DFT results

- SrIn2I4 (C2/m), -0.8% biaxial strain in the (010) plane: r²SCAN+rVV10 (remark: without LO-TO splitting) top optical phonon 137 cm⁻¹
- Rb2K2BeP2 (#166): PBE0 elastic constant C44 3.05 GPa, highest zone-centre vibration of the computed cell 869.9 cm⁻¹, Poisson's ratio (Hill average) 0.331, longitudinal speed of sound in a polycrystal 3.474 km/s, transverse speed of sound in a polycrystal 1.746 km/s, elastic Debye temperature 179.3 K
- Ta2HfMoP4 (#156): hybrid DFT (HSE06) density of states within about 0.2 eV of the Fermi level 0.192 states/eV per atom
- IrZn2 (P-62m): hybrid DFT (HSE06) volume 14.4 Å³ per atom
- GaAlB2P4 (#6), -2.4% biaxial strain in the (100) plane, other dimensions held: PBE0 lowest optical phonon at the zone centre (negative if imaginary) 84.05 cm⁻¹
- Li2BeGeSe4 (I-4): DFT (r2SCAN) volume 21.6 Å³ per atom
- Rb3LuBr6 (#148): DFT (r2SCAN) static permittivity 5.8
- InAl3P2As2 (#8): DFT (PBEsol) energy of formation -0.42 eV per atom
- Li2YSbTe2Se2 (P2/m): DFT-LDA energy of formation -0.99 eV per atom
- VNICl3 (#2): PET-MAD-S 1.6+D3(BJ) (machine-learned potential) lowest optical phonon at the zone centre (negative if imaginary) 47.60 cm⁻¹
- Ga2SiS (#122): r²SCAN-L (remark: doubtful) hole mass (harmonic mean over directions) 0.479 m_e
- MgCdZn4Te6 (P3m1): SevenNet-0 (machine-learned potential) (remark: without LO-TO splitting) top optical phonon 265 cm⁻¹
- W4NiGaC2 (#187), on the lattice of V4NiGaC2: hybrid DFT (HSE06) calculated band gap 0.00 eV
- LuBiO3 (R-3), at 6 GPa: DFT (r2SCAN) change in volume -5.822 %
- Pt2Br5ClI2 (#8): PET-OMAD-S+D3(BJ) (machine-learned potential) bulk modulus 36 GPa
- TaNbWAg3 (#6): PET-OMat-S (machine-learned potential) lowest optical phonon at the zone centre (negative if imaginary) 12.40 cm⁻¹
- SrCa4O5 (#12), +1.6% biaxial strain in the (001) plane: vdW-DF3-opt2 calculated band gap 3.42 eV
- CsK2BiF6 (#146): DFT (r2SCAN) static permittivity 6.6
- Zn3TaVO8 (#36): LDA+U hole mass (harmonic mean over directions) 1.721 m_e
- Ge2STe (I-42d): DFT (PBEsol) lowest optical phonon at the zone centre (negative if imaginary) -78.04 cm⁻¹
- CaRhZn5 (#123): DFT (PBEsol) calculated band gap 0.00 eV
- RbAlTe2 (I4/mcm): PET-MAD-S 1.6 (machine-learned potential) (remark: without LO-TO splitting) top optical phonon 347 cm⁻¹
- KAuCl2 (#166): DFT (PBEsol) (remark: without LO-TO splitting) top optical phonon 348 cm⁻¹
- AgIn (#129): LAK energy of formation 0.03 eV per atom